Calculated properties

* pristine α-Al2O3(0001), reaction AlCl3(PEt3)* + PEt3(g) → AlCl3(PEt3)2* at a top Al atom (originally bonded to 3 O), periodic surface cell, 1.37 nm² in area: HSE06-D3(BJ)//r2SCAN+rVV10 (remark: not checked against measurements; a state may be metastable; crowded by its periodic images) reaction energy of ligand uptake -0.82 eV
* fluorine-terminated m-HfO2(-111) with a F surface density of 18.3 nm⁻², reaction Hf* + F* + Hhfac(g) → Hf(hfac)* + HF(g) at a top Hf atom (originally bonded to 6 F; already out on the surface, 6.3 Å from its lattice site), rebuilt surface geometry, in-plane cell area 1.31 nm²: RPBE//r2SCAN+rVV10 (remark: not checked against measurements; the surface has many rebuilt forms, and lower ones may exist; the surface is metastable, as it has a lower form) reaction energy of ligand uptake 1.41 eV
* GaF3(01-12) slab with one more GaF3 unit, reaction Ga(C2H5)2* + F* + C2H6(g) → Ga(C2H5)3* + HF(g) at the added Ga atom (originally bonded to 6 F), periodic surface cell, 2.01 nm² in area: r2SCAN+rVV10 (remark: not checked against measurements; a state may be metastable) reaction energy of ligand uptake 1.88 eV
* InF3(01-12), reaction In(acnac)* + F* + Hacnac(g) → In(acnac)2* + HF(g) (acnac = 4-iminopent-2-en-2-olate) at a top In atom (originally bonded to 6 F), periodic surface cell, 1.17 nm² in area: RPBE//r2SCAN+rVV10 (remark: not checked against measurements; a state may be metastable; crowded by its periodic images) reaction energy of ligand uptake 1.04 eV
* SnF4(001), reaction Sn(PEt3)* + PEt3(g) → Sn(PEt3)2* at a top Sn atom (originally bonded to 6 F), periodic surface cell, 1.65 nm² in area: r2SCAN+rVV10 (remark: not checked against measurements; a state may be metastable) reaction energy of ligand uptake 0.31 eV
* HfF4(100) slab with one more HfF4 unit, reaction Hf(HCOO)2* + F* + HCOOH(g) → Hf(HCOO)3* + HF(g) at the added Hf atom (originally bonded to 6 F), periodic surface cell, 1.52 nm² in area: r2SCAN+rVV10 (remark: not checked against measurements) reaction energy of ligand uptake -0.14 eV
* ZnF2(101), reaction Zn* + F* + HCl(g) → ZnCl* + HF(g) at a top Zn atom (originally bonded to 5 F), periodic surface cell, 1.32 nm² in area: rev-vdW-DF2//r2SCAN+rVV10 (remark: not checked against measurements) reaction energy of ligand uptake -0.39 eV
* fluorinated anatase TiO2(101) at an F density of 10.3 per nm², reaction Ti(HCOO)2* + F* + HCOOH(g) → Ti(HCOO)3* + HF(g) at a top Ti atom (originally bonded to 4 O and 2 F), periodic surface cell, 1.16 nm² in area: RPBE//r2SCAN+rVV10 (remark: not checked against measurements) reaction energy of ligand uptake 0.78 eV
* a-SiO2 with free OH at 1.4 per nm², reaction Si(OiPr)* + iPrOH(g) → Si(OiPr)2* + H* (on O) at a top Si atom (originally bonded to 4 O), periodic surface cell, 1.45 nm² in area: r2SCAN+rVV10 (remark: not checked against measurements; a state may be metastable; another Si also takes a fifth neighbour, which the equation doesn't show; one patch of a glass that a learned potential made; the site is in a strained three-membered ring; the surface is metastable, as it has a lower form) reaction energy of ligand uptake -0.86 eV
* unfunctionalized hexagonal La2O3(0001), reaction La(CH3COO)2* + CH3COOH(g) → La(CH3COO)3* + H* (on O) at a top La atom (originally bonded to 6 O), periodic surface cell, 1.20 nm² in area: r2SCAN+rVV10 (remark: not checked against measurements; a state may be metastable) reaction energy of ligand uptake -2.27 eV
* GaN(0001) with three Cl for every four top Ga atoms, reaction Ga* + Cl* + C2H6(g) → Ga(C2H5)* + HCl(g) at a top Ga atom (originally bonded to 3 N and 2 Cl), periodic surface cell, 1.05 nm² in area: rev-vdW-DF2//r2SCAN+rVV10 (remark: not checked against measurements; the polar slab has an unscreened field) reaction energy of ligand uptake 1.44 eV
* Ni(111) carrying one adatom, reaction Ni(CO)3* + CO(g) → Ni(CO)4* at the added Ni atom (originally bonded to 3 Ni), periodic surface cell, 1.30 nm² in area: rev-vdW-DF2//r2SCAN+rVV10 (remark: not checked against measurements; a ligand lies nearer to the terrace than to the adatom; a state may be metastable) reaction energy of ligand uptake -1.07 eV
* clean (111) surface of bixbyite Y2O3, reaction Y* + CH3COOH(g) → Y(CH3COO)* + H* (on O) at a top Y atom (originally bonded to 5 O), periodic surface cell, 1.94 nm² in area: rev-vdW-DF2//r2SCAN+rVV10 (remark: not checked against measurements; a state may be metastable) reaction energy of ligand uptake -2.55 eV
* β-Ga2O3 (010), clean surface, reaction Ga* + Hacnac(g) → Ga(acnac)* + H* (on O) (acnac = 4-iminopent-2-en-2-olate) at a top Ga atom (originally bonded to 3 O), periodic surface cell, 1.37 nm² in area: HSE06-D3(BJ)//r2SCAN+rVV10 (remark: not checked against measurements; the surface is metastable, as it has a lower form) reaction energy of ligand uptake -3.95 eV
* amorphous-phase ZrF4, reaction Zr* + F* + C2H6(g) → Zr(C2H5)* + HF(g) at a top Zr atom (originally bonded to 6 F), periodic surface cell, 1.39 nm² in area: RPBE//r2SCAN+rVV10 (remark: not checked against measurements; one site of one small amorphous model) reaction energy of ligand uptake 2.38 eV
* CuCl2(001), reaction Cu* + PEt3(g) → Cu(PEt3)* at a top Cu atom (originally bonded to 4 Cl), periodic surface cell, 1.67 nm² in area: RPBE//r2SCAN+rVV10 (remark: not checked against measurements; a lower magnetic state may exist; a state may be metastable; its electronic state is in doubt) reaction energy of ligand uptake -0.06 eV